{"formula": "Si5GeP8", "sg": "Cc", "xc": "rev-vdW-DF2", "remark": "doubtful: it includes the strain energy of another functional's geometry", "E_mix (ref. Si3P4 and Ge3P4, both P31c) [meV atom⁻¹]": 2.911}